Calculated properties

At the r2SCAN level, a neutral nitrogen interstitial in Hf4CN3 (#221) (32-site supercell, all Δμ = 0 relative to the elemental phases) (remark: doubtful) shows a formation energy E_f of 3.06 eV.
At the PBE+D3 level, the (11-20) face of CuPt-ordered GaP0.5As0.5 (4.0 Å thick layer) (remark: doubtful: it includes the strain energy of another functional's geometry) shows a surface energy γ of 0.67 J m-2.
At the SevenNet-0 (machine-learned potential) level, AlZn3 (P63/mmc) shows a cell volume per atom of 15.7 Å³ per atom.
At the PBEsol level, the (110) face of NiPd2Co (#25) (10.6 Å thick layer) shows an average nearest-neighbour interatomic distance of 2.474 Å, a vertical distance between the film's topmost and bottommost nuclei of 8.657 Å and a shortest nearest-neighbor distance of 2.422 Å.
According to PBEsol+D3, an antimony dopant on a tin site (4-fold site) in ordered Ge0.5Sn2.5N4 (#216) (with 20% antimony) (remark: doubtful) has a total magnetic moment per cell of 0.009 Bohr magnetons and a maximum site-projected spin moment of 0.001 Bohr magnetons.
According to PBEsol, the (0001) face of InGaO3 (#148) (14.1 Å thick layer) has an average nearest-neighbour interatomic distance of 1.986 Å, a vertical distance between the film's topmost and bottommost nuclei of 12.02 Å and a shortest nearest-neighbor distance of 1.920 Å.
According to MACE-MPA-0 (machine-learned potential), a scandium dopant on a zirconium site in Ta2ZrC3 (#164) (1 out of 4) has a substitutional energy of 0.07 eV.
At the PBEsol level, a (111) film of Au (about 7 Å thick, with Pd for the outermost Au) shows a WF of 5.38 eV.